| Compound | Symmetry | Functional | Result |
|---|---|---|---|
| monoclinic Cu$_2$Mg$_3$(AsO$_4$)$_3$ | C2/c | r2SCAN+rVV10 | −ΔE for reaction with Mg(s) 4.73 eV per Mg atom; relative mass increase Δm/m$_0$ for the first Mg uptake step 5.9 % |
| P6$_3$/mmc Lu (10$\bar{1}$0) deposited on I$\bar{4}$2d SiO$_2$ (110) | - | r2SCAN+rVV10 | d$_{min}$ (film–substrate) 2.14 Å |